Calculated properties

crystal & space group & case & functional & remark & result \\
\hline
TaNb2WS8 & Imm2 & neutral S vacancy (site 1 of 4), 24-atom cell, from the pure elements & PET-OMat-S (machine-learned potential) & doubtful: it includes the strain energy of another functional's geometry & defect formation energy 3.56 eV \\
ordered Mg$_{0.5}$Zn$_{0.5}$Te & Pna2$_{1}$, #33 & - & DFT (LDA) & - & calculated energy band gap 1.62 eV \\
GeSeTe & C2/m, #12 & - & rVV10 & - & formation energy from the elements -0.08 eV atom⁻¹ \\
(101) Nb$_{4}$GaGe surface & P4/mcc, #124 & 4.0 Å film & vdW-DF2 & - & mean density of states in a window of roughly ±0.2 eV centred on E$_{F}$ 1.018 states/eV per atom \\
Pt2B & P63/mmc & Co substituting for Pt, 1 in 16 & DFT-PBEsol & doubtful & total magnetization of the cell 1.167 Bohr magnetons \\
Ba$_{2}$Sr$_{7}$ & P-31m, #162 & neutral Ba-on-Sr antisite defect (next to 2 Ba and 10 Sr), 27-atom cell, Sr-rich & r²SCAN+D4 & - & defect formation energy -0.07 eV \\
(110) cubic lithium sulfide surface & - & 10.1 Å film & PBEsol+D3(BJ) & - & calculated energy band gap 3.32 eV \\
MgZr3Pd12 & P4/mmm & neutral Zr vacancy (site 1 of 2), 32-atom cell, from the pure elements & DFT (r2SCAN) & - & defect formation energy 4.78 eV \\
Hf$_{3}$V$_{3}$Nb$_{2}$Co$_{4}$ & I4/mmm, #139 & - & PBEsol+DMFT & - & maximum PM-phase persistent d-shell moment 0.937 Bohr magnetons; highest instantaneous on-site magnetic moment of the d electrons 2.073 Bohr magnetons; mass enhancement factor 1.582 \\
Sr$_{6}$IrPt & P-31c, #163 & neutral Sr-on-Pt antisite defect, 32-atom cell & SCAN+rVV10 & - & mean density of states in a window of roughly ±0.4 eV centred on E$_{F}$ 0.654 states/eV per atom \\
Y$_{2}$FeC$_{2}$ & C2/m, #12 & - & r²SCAN+rVV10 & - & formation energy from the elements -0.37 eV atom⁻¹ \\
VWPd & P4/nmm, #129 & - & vdW-DF2 & - & mean density of states in a window of roughly ±0.4 eV centred on E$_{F}$ 0.774 states/eV per atom \\